Simulation summary

compound; case; method; remark; result
single Mo adatom on a (1×1) Mo monolayer on Ta(110); -; PBEsol; "the same calculation in r2SCAN+rVV10 missed its lab check on metal adatoms; the added element's arrangement is assumed"; adatom adsorption energy, E_ads = E(slab+atom) − E(slab) − E(atom) -5.791 eV
gaseous SeHF⁻; doublet, anion of: fluorohydridoselenium; ωB97X-D3(BJ); -; "distance between the selenium and hydrogen atoms 1.461 Å; distance between the selenium and fluorine atoms 2.279 Å; F–Se–H valence angle 82 °"